First-principles data

| Compound | Symmetry | System | Functional | Remark | Result |
|---|---|---|---|---|---|
| palladium monogermanide | P2₁3, no. 198 | - | revPBE | doubtful: it includes the strain energy of another functional's geometry | formation energy -0.33 eV/atom |
| Fe8Co4Ni3Pd | Pmm2 | - | DFT (PBEsol) | doubtful: the cell and its end members may not have kept one structure | energy of mixing from Fe2CoNi and Fe2CoPd in the Pmma structure 13.06 meV/atom |
| 1T-titanium(IV) telluride | - | isolated sheet, 4 layers thick | LDA (VWN) | - | density of states within about 0.2 eV of the Fermi level 0.505 states/eV per atom |
| CoNiGeSi₃ | R3m, no. 160 | (112̄0) facet, 3.8 Å thick layer | DFT (r2SCAN) | - | mean distance to the nearest neighbour 2.290 Å; distance between the film's outermost nuclei 2.111 Å; shortest distance between two atoms 2.255 Å |
| GeSi₃ | R3m, no. 160 | biaxial ε_∥ = +1.5% in (0001) ∥ {111}_cubic | DFT (PBE) | - | computed widest gap near the Fermi level 0.568 eV; computed gap between filled and empty levels 0.568 eV |
| Hf₂ZrS₃Se₃ | Cm, no. 8 | - | PBE+D3(BJ) | - | mean spacing of the layers 5.923 Å |
| manganese diboride | P6/mmm, no. 191 | neutral boron vacancy, boron-rich, 24 atoms/cell | PET-OMat-S (machine-learned potential) | not the ground state | formation energy 0.40 eV |
| CrTiZrN₃ | Imm2, no. 44 | - | DFT (r2SCAN) | - | net magnetic moment 0.38 μB/atom |
| chalcopyrite copper indium selenide | - | (110) facet, 8.1 Å thick layer | DFT (PBEsol) | - | surface energy 0.41 J/m2 |
| Sn | Ia-3 | (110) surface, 8.4 Å film, hydrogen-capped | DFT (PBE) | - | ionization energy 4.48 eV |
| Al₄PAs₃ | Amm2, no. 38 | neutral aluminum vacancy (next to 4 As), 64-atom supercell, referenced to the pure elements | DFT (LDA) | doubtful: it includes the strain energy of another functional's geometry | formation energy 4.44 eV |
| IrPd | R3̄m, no. 166 | (112̄0) facet, 6.8 Å thick layer | DFT (PBEsol) | - | density of states within about 0.2 eV of the Fermi level 1.760 states/eV per atom |